{"formula": "SnSi5Ge6", "sg": "Cm", "xc": "GGA-PBEsol", "remark": "doubtful: the gap is so narrow that the bands may be inverted", "me* [mₑ]": 0.27}
{"formula": "Li2TaNbO6", "sg": "R-3, no. 148", "xc": "mBJ", "me* [mₑ]": 0.80}
{"formula": "ordered W0.5Mo0.5Se2", "sg": "P-6m2, no. 187", "case": "-1.2% biaxial strain in the (0001) plane", "xc": "GFN1-xTB (tight binding)", "me* [mₑ]": 0.70}
{"formula": "Tl4GeSnF12", "sg": "P-3m1", "xc": "DFT-LDA", "me* [mₑ]": 0.62}
{"formula": "Na2H3CO4F", "sg": "P21/m", "case": "+2% biaxial strain in the (010) plane, other dimensions held", "xc": "PBE+D3(BJ)", "me* [mₑ]": 0.59}
{"formula": "alpha-Si3N4", "sg": "P31c", "case": "+2.4% biaxial strain in the (0001) plane, other dimensions held", "xc": "DFT-LDA", "me* [mₑ]": 0.75, "measured": "Si3N4 (amorphous): electron mass = 0.5 m_e (film, approximate value)"}
{"formula": "Cs2K3CuO2Te", "sg": "P-4m2, no. 115", "xc": "r2SCAN meta-GGA", "me* [mₑ]": 0.56}
{"formula": "WMo3S4Se4", "sg": "Pm, no. 6", "xc": "SCAN", "me* [mₑ]": 0.68}
{"formula": "ZrSn2S6", "sg": "C2/m", "case": "-0.75% biaxial strain in the (001) plane", "xc": "DFT-LDA", "me* [mₑ]": 0.68}
{"formula": "YPaO4", "sg": "I4_1/amd, no. 141", "case": "+3% biaxial strain in the (001) plane", "xc": "GGA-PBEsol", "me* [mₑ]": 2.31}
{"formula": "SiO2", "sg": "P6222", "case": "+0.75% biaxial strain in the (10-10) plane", "xc": "SCAN", "me* [mₑ]": 0.52, "measured": "SiO2 (amorphous): electron mass = 0.5 m_e (film, tunnelling effective mass, thermally grown thin oxide, Fowler-Nordheim tunnelling)"}
{"formula": "Hf3Si3N8", "sg": "R-3m, no. 166", "xc": "rev-vdW-DF2", "me* [mₑ]": 0.50}
{"formula": "Mg6As2BiSb", "sg": "Ama2, no. 40", "xc": "r2SCAN meta-GGA", "me* [mₑ]": 0.14}
{"formula": "YSc3Ga3N7", "sg": "R3m, no. 160", "case": "on the lattice of YSc3In3N7", "xc": "GGA-PBEsol", "me* [mₑ]": 0.37}
{"formula": "ordered Sc0.75In0.25N", "sg": "Cmmm, no. 65", "xc": "DFT-LDA", "me* [mₑ]": 0.29}
{"formula": "CdZnS2", "sg": "P-4m2", "case": "-1% uniaxial strain along [110]", "xc": "DFT-LDA", "me* [mₑ]": 0.14}
{"formula": "La3ScO6", "sg": "R3", "xc": "GGA-PBE", "me* [mₑ]": 0.80}
{"formula": "SnGeSi2O8", "sg": "P3, no. 143", "case": "at 8 GPa", "xc": "PBEsol+D3(BJ)", "me* [mₑ]": 0.67}
{"formula": "SnSi2O6", "sg": "C2, no. 5", "case": "-2.4% biaxial strain in the (001) plane", "xc": "GGA-PBE", "me* [mₑ]": 0.57}
{"formula": "Mg2HgSe2S", "sg": "Cmc2_1, no. 36", "xc": "MS2", "me* [mₑ]": 0.22}
{"formula": "Pb2Hg3SeTe4", "sg": "Imm2, no. 44", "xc": "GGA-PBEsol", "me* [mₑ]": 0.15}
{"formula": "NaBa2LaTi4O12", "sg": "P4/mmm, no. 123", "xc": "GGA-PBE", "remark": "doubtful", "me* [mₑ]": 0.62}
{"formula": "CaTiO3", "sg": "Pm-3m, no. 221", "case": "on the lattice of CaSnO3", "xc": "GGA-PBEsol", "me* [mₑ]": 0.60}
{"formula": "Na2LaYO4", "sg": "C2/m", "case": "-3% uniaxial strain along [100]", "xc": "r2SCAN meta-GGA", "remark": "doubtful", "me* [mₑ]": 1.10}
{"formula": "Ag5PS4Cl2", "sg": "Amm2, no. 38", "xc": "revPBE", "me* [mₑ]": 0.24}
{"formula": "Pb2ZrSnO6", "sg": "P4mm", "xc": "GGA-PBE", "me* [mₑ]": 0.36}
{"formula": "BaSnTi2O6", "sg": "Amm2, no. 38", "xc": "r2SCAN meta-GGA", "me* [mₑ]": 0.90}
{"formula": "ZrTi2O6", "sg": "C2", "case": "+0.75% biaxial strain in the (100) plane", "xc": "DFT-LDA", "me* [mₑ]": 1.14}
{"formula": "K2SnCl6", "sg": "Fm-3m, no. 225", "case": "+2.4% uniaxial strain along [110], other dimensions held", "xc": "PW91", "me* [mₑ]": 0.55}
{"formula": "CsPt2Se3", "sg": "R-3m, no. 166", "case": "+1% biaxial strain in the (0001) plane", "xc": "GGA-PBE", "me* [mₑ]": 0.40}
{"formula": "ordered Cd0.25Zn0.75O", "case": "2D sheet", "xc": "GGA-PBEsol", "me* [mₑ]": 0.38}
{"formula": "YAl3O6", "sg": "C2/m, no. 12", "case": "-2.4% biaxial strain in the (001) plane", "xc": "GLLB-SC", "me* [mₑ]": 0.46}